First-principles data

Formula & Symmetry & Case & Theory & Result & lab value \\
\hline
ZrO2 & Pnma, #62 & - & MACE-MPA-0 (machine-learned potential) & formation energy per atom -3.40 eV per atom & ZrO2 (phase not stated): formation enthalpy = -1097 kJ/mol (298 K) \\
SnSi2O6 & C2 & - & rev-vdW-DF2 & harmonic mean of the directional hole effective masses 2.895 m0 & - \\
WAlB3 & Cm, #8 & - & SevenNet-0 (machine-learned potential) & arithmetic mean of the Voigt and Reuss shear moduli 78.78 GPa; isotropic Young's modulus in the Voigt–Reuss–Hill (VRH) scheme 211.2 GPa & - \\
Sc2O3 & R-3c & -3% uniaxial strain along [1-100] & HSE03 & calculated VBM–CBM gap 5.74 eV & unstrained Sc2O3 (cubic, Ia-3): band gap = 6.0 eV \\
LiCo3O6 & C2/m, #12 & - & PET-OMat-S (machine-learned potential) & average volume per atom 10.1 A^3/atom & - \\
ScInGa2O6 & Cm, #8 & (001) plane strained biaxially by -1% & PBE & strain energy 1.785 meV atom⁻¹; average in-plane stress (tensile positive) -2.020 GPa & - \\
LiOH & P4/nmm & - & PBE+D3(BJ) & unit-cell parameter a 3.506 Å; c lattice constant 4.064 Å; D_calc 1.592 g/cm^3; mean nearest-neighbour distance 1.295 Å; d_min(H–first shell) 0.970 Å; largest H–ligand distance in the first coordination shell 0.970 Å & a = 3.557, c = 4.349 Å (tetragonal), density = 1430 kg/m³, or 1.43 g/cm³ \\
Rb3Bi2 & C2/c & - & PBE & density of states within about 0.2 eV of the Fermi energy 1.002 states/eV per atom & - \\